Calculated properties

When HfMo4 (C2/m) is calculated with r²SCAN, the unscreened Drude plasma energy is 6.36 eV, the minimum unscreened plasma energy over polarizations is 5.66 eV, the lowest plasmon excitation energy is 10.87 eV, the plasmonic figure of merit −ε′/ε″ at 633 nm is 0.12, the αs (opaque sample) is 33 % and the fraction of daylight transmitted by a 10-nm-thick film is 15 %. When Zr2IrGe (P21/m) is calculated with r²SCAN, the unscreened Drude plasma energy is 3.86 eV, the minimum unscreened plasma energy over polarizations is 3.15 eV, the lowest plasmon excitation energy is 17.08 eV, the αs (opaque sample) is 46 %, the fraction of daylight transmitted by a 10-nm-thick film is 26 % and the hyperbolic spectral bandwidth Δ(ħω) is 0.00 eV. We ran r²SCAN on TiIr5Al4 (P4/mmm) and found that its unscreened Drude plasma energy is 4.74 eV, its minimum unscreened plasma energy over polarizations is 4.62 eV, its αs (opaque sample) is 47 %, its fraction of daylight transmitted by a 10-nm-thick film is 30 %, its hyperbolic spectral bandwidth Δ(ħω) is 0.00 eV and its interband ε2 averaged over 800–2500 nm is 23. When CaAu8Al4 (I4/mmm) is calculated with r²SCAN, the unscreened Drude plasma energy is 5.52 eV, the minimum unscreened plasma energy over polarizations is 5.40 eV, the lowest plasmon excitation energy is 12.72 eV, the plasmonic figure of merit −ε′/ε″ at 633 nm is 1.1, the αs (opaque sample) is 26 % and the fraction of daylight transmitted by a 10-nm-thick film is 29 %. We ran r²SCAN on Nb4W3 (Cm) and found that its unscreened Drude plasma energy is 6.74 eV, its minimum unscreened plasma energy over polarizations is 6.05 eV, its lowest plasmon excitation energy is 14.35 eV, its plasmonic figure of merit −ε′/ε″ at 633 nm is 0.13, its αs (opaque sample) is 33 % and its fraction of daylight transmitted by a 10-nm-thick film is 19 %. When Hf4NS5 (C2/m) is calculated with r²SCAN, the unscreened Drude plasma energy is 2.63 eV, the minimum unscreened plasma energy over polarizations is 1.27 eV, the lowest plasmon excitation energy is 1.38 eV, the width of the transparent region above the plasmon frequency is 0.15 eV, the αs (opaque sample) is 57 % and the fraction of daylight transmitted by a 10-nm-thick film is 29 %. When La2Pd4Al3Sn (P-4m2) is calculated with r²SCAN, the unscreened Drude plasma energy is 4.23 eV, the minimum unscreened plasma energy over polarizations is 2.93 eV, the lowest plasmon excitation energy is 12.16 eV, the plasmonic figure of merit −ε′/ε″ at 633 nm is 0.73, the αs (opaque sample) is 36 % and the fraction of daylight transmitted by a 10-nm-thick film is 38 %. We ran r²SCAN on Y3ZrN4 (Cmmm) and found that its unscreened Drude plasma energy is 4.80 eV, its minimum unscreened plasma energy over polarizations is 4.68 eV, its lowest plasmon excitation energy is 1.78 eV, its width of the transparent region above the plasmon frequency is 0.74 eV, its αs (opaque sample) is 51 % and its fraction of daylight transmitted by a 10-nm-thick film is 92 %.